Relaxed structures from a DFT study of interstitial H in amorphous In-Mg-Zn oxide (In:Mg:Zn = 3:1:2)

They can include metastable forms and reference structures, such as a clean host or a free molecule. Learned potentials proposed many of the starting structures, and made any amorphous part.

A periodic cell (In36Mg12O90Zn24), relaxed in r2SCAN:
162
Lattice="12.8305 0 0 0 12.8305 0 0 0 12.8305" pbc="T T T"
O 8.249 3.314 0.049
In 11.364 6.313 0.018
O 6.398 1.118 0.236
O 7.006 11.032 0.282
Zn 10.199 3.523 0.381
O 0.54 6.4 0.386
O 4.738 8.591 0.399
O 0.574 3.096 0.528
Mg 2.726 8.829 0.66
In 6.816 9.009 0.826
O 3.512 4.554 0.888
Mg 1.514 4.738 0.923
O 9.789 5.415 0.911
Zn 12.483 1.538 0.985
In 7.737 5.411 0.977
Zn 0.495 11.277 1.099
In 10.562 9.713 1.174
Zn 9.793 0.274 1.271
In 4.538 1.104 1.28
In 4.76 6.593 1.419
O 11.099 11.706 1.535
O 11.315 7.818 1.631
O 1.118 9.537 1.595
In 7.511 2.195 1.693
O 10.512 2.217 1.803
O 6.947 7.189 1.8
O 2.766 7.275 1.89
Mg 0.474 7.674 1.912
O 0.521 0.171 1.988
Mg 6.785 11.863 2.055
O 8.19 0.371 2.479
O 3.109 1.808 2.593
O 5.644 2.558 2.595
O 7.938 4.083 2.623
O 6.262 10.028 2.718
O 5.119 12.564 2.849
In 3.494 3.872 2.939
O 1.534 4.602 2.937
O 9.512 9.474 3.014
O 4.824 5.574 3.266
Mg 11.93 12.5 3.285
Mg 10.259 7.624 3.4
O 2.614 11.27 3.364
In 1.999 0.366 3.496
In 9.884 3.628 3.531
Zn 6.246 4.213 3.603
Zn 2.48 7.024 3.811
Zn 7.736 9.501 3.813
In 4.522 10.564 3.793
O 0.523 7.715 3.898
In 1.224 9.781 3.868
O 9.805 5.775 3.963
O 12.217 10.7 3.962
Mg 4.843 1.369 4.144
O 3.196 8.867 4.403
In 8.408 0.479 4.599
O 10.445 12.8 4.568
O 0.329 0.696 4.716
O 8.566 2.536 4.83
O 4.354 3.303 4.806
O 11.577 3.73 4.792
In 0.723 4.495 4.788
In 10.306 10.549 4.826
O 7.661 7.963 4.931
O 8.151 11.217 4.933
Zn 8.13 6.094 4.964
Zn 4.723 5.875 5.235
O 2.605 5.757 5.319
O 10.529 8.451 5.343
O 3.343 0.653 5.396
O 6.597 4.939 5.407
O 6.373 0.833 5.454
Zn 10.797 5.264 5.715
O 5.26 10.231 5.769
In 12.477 8.009 5.911
Zn 1.657 1.231 6.132
O 12.625 5.944 6.149
O 1.011 9.53 6.142
In 11.681 0.385 6.235
In 6.835 2.907 6.164
Mg 6.668 11.615 6.345
O 1.359 3.153 6.399
Zn 3.492 3.598 6.489
O 4.806 7.398 6.454
In 6.52 8.607 6.479
In 3.228 9.046 6.509
O 9.315 5.955 6.638
Zn 4.652 0.73 6.846
O 11.095 11.214 6.863
Zn 9.568 7.896 7.017
Zn 1.824 5.954 7.149
O 0.7 0.069 7.433
O 11.069 1.903 7.449
O 5.043 2.558 7.394
O 7.722 10.338 7.506
Mg 0.594 10.918 7.518
O 8.443 0.311 7.751
O 7.927 3.407 7.821
In 12.45 3.367 7.833
O 5.42 12.159 7.857
O 3.394 4.861 7.967
O 2.486 7.621 7.997
O 7.824 7.711 7.975
O 11.319 8.005 8.034
O 2.599 10.364 8.106
Mg 9.265 2.077 8.208
In 8.044 5.467 8.183
In 9.492 11.371 8.205
O 0.698 5.066 8.521
In 4.42 6.716 8.474
O 10.816 4.528 8.735
O 6.066 5.495 8.718
O 5.062 8.883 8.937
Zn 6.932 12.816 8.895
Zn 1.469 0.793 9.025
Zn 5.259 3.65 8.972
In 11.904 6.255 9.044
Mg 4.139 11.185 8.956
In 7.14 9.346 9.293
Zn 2.196 4.171 9.436
O 0.089 10.425 9.433
O 0.732 2.486 9.468
In 1.78 8.995 9.504
O 2.977 12.772 9.689
O 9.323 9.423 9.893
O 10.413 12.132 9.963
O 0.34 7.597 10.115
In 11.451 9.018 10.061
O 9.116 2.378 10.206
O 3.6 3.077 10.217
O 6.048 0.911 10.326
O 7.327 11.276 10.254
Zn 9.789 4.248 10.398
O 8.421 5.686 10.37
Zn 4.103 1.308 10.518
O 4.346 6.411 10.638
Mg 6.393 5.823 10.749
O 6.011 3.821 10.799
O 4.425 10.726 10.934
Zn 10.195 1.038 11.033
O 10.823 7.133 10.991
O 6.793 8.035 11.044
In 12.269 11.851 11.023
In 4.638 8.53 11.104
In 8.839 7.646 11.152
In 7.275 2.298 11.34
O 1.817 4.806 11.336
In 0.198 3.127 11.378
Zn 1.494 6.72 11.475
O 2.499 8.497 11.463
In 9.033 10.985 11.544
Zn 2.822 11.769 11.478
O 11.258 4.253 11.715
In 4.117 4.495 11.74
In 5.915 12.101 11.737
O 12.024 1.09 11.755
O 11.168 10.222 11.899
O 1.116 11.503 12.118
O 9.074 0.113 12.324
O 3.977 0.284 12.31
O 5.921 5.568 12.757
O 8.849 9.056 12.79
